Simulation summary

compound, space group, functional, result
Sc4ZrIr5, P4/mmm, r2SCAN, "electrons per atom (filled shells, Sc 3d) 1.9; band centre from the Fermi level (filled shells, Sc 3d) -2.99 eV; electrons per atom (filled shells, Zr 4d) 3.0; band centre from the Fermi level (filled shells, Zr 4d) -3.55 eV; electrons per atom (filled shells, Ir 5d) 8.1; band centre from the Fermi level (filled shells, Ir 5d) -3.14 eV"
C16H8Br2F4N2, P-1, r2SCAN+rVV10 shifted to the HSE06 gap, refractive index at long wavelengths 1.81; electronic permittivity 3.26; refractive index at 589 nm 1.87; birefringence at long wavelengths 0.472; birefringence at 589 nm 0.542; Abbe number 18
Rb3K2NpS6, C2/m, r2SCAN+rVV10, electron density of states mass 33 m_e; effective density of conduction states at 300 K 4.8e+21 per cm³; distance to the next conduction band 0.39 eV; hole mass 5.7 m_e; hole density of states mass 8.7 m_e; effective density of valence states at 300 K 6.4e+20 per cm³
CdZnSi2P4, I-4, r2SCAN, shear modulus 50.0 GPa; Young's modulus 126 GPa; Poisson ratio 0.26; density 3.70 g/cm³; hydrostatic bulk modulus 87.7 GPa; universal anisotropy index 0.56
CuRhS2, R-3m, r2SCAN, distance to the next valence band 0.00 eV
double perovskite Lu2NiMnO6, -, r2SCAN+U, nearest neighbours (Mn–O) 1.90 Å; nearest neighbours (Ni–O) 2.03 Å; nearest neighbours (Lu–O) 2.18 Å
AuZn2, Cmcm, r2SCAN, plasma frequency 8.18 eV; rms Fermi velocity 12.9 ×10⁵ m/s; resistivity times mean free path 9.84 ×10⁻¹⁶ Ω m²; lowest plasma frequency 7.64 eV; highest plasma frequency 8.63 eV; resistivity times mean free path along best axis 9.25 ×10⁻¹⁶ Ω m²
C16H6O8Pb2, C2/m, r2SCAN+rVV10, "electrons per atom (filled shells, C 2p) 2.6; band centre from the valence band top (filled shells, C 2p) -5.17 eV; electrons per atom (filled shells, O 2p) 4.7; band centre from the valence band top (filled shells, O 2p) -3.61 eV"
La2Au4Zn3Ge, P-4m2, r2SCAN, states at the Fermi level 0.56 per eV per atom
Pt5SiSb, P4/mmm, r2SCAN, "electrons per atom (filled shells, Pt 5d) 9.1; band centre from the Fermi level (filled shells, Pt 5d) -3.83 eV; electrons per atom (filled shells, Si 3p) 2.8; band centre from the Fermi level (filled shells, Si 3p) -5.56 eV; electrons per atom (filled shells, Sb 5s) 1.7; band centre from the Fermi level (filled shells, Sb 5s) -10.45 eV"
MgAg8Ga2, C2/m, r2SCAN, resistivity times mean free path along worst axis 13.5 ×10⁻¹⁶ Ω m²
FrCr5S8, C2/m, HSE06, computed least direct gap 2.08 eV; computed band gap with spin-orbit coupling 2.07 eV
Pm3TmS6, R-3, r2SCAN+rVV10, hole mass (in the ab plane) 1.2 m_e; hole mass (along c) 2.6 m_e
copper antimony ditelluride (CuSbTe2), Pna21, r2SCAN+rVV10, computed least direct gap with spin-orbit coupling 0.49 eV
AgSbF6, P-31c, r2SCAN, "electrons per atom (filled shells, F 2p) 5.6; band centre from the valence band top (filled shells, F 2p) -4.28 eV"
WRh9Ga2, P4/mmm, r2SCAN, field gradient Vzz (W) -1.07 ×10²¹ V/m²; field gradient's asymmetry (W) 0.00; field gradient Vzz (Ga) 0.57 ×10²¹ V/m²; field gradient's asymmetry (Ga) 0.00; quadrupole coupling size (Ga) 2.36 MHz; highest NQR line (Ga) 1.18 MHz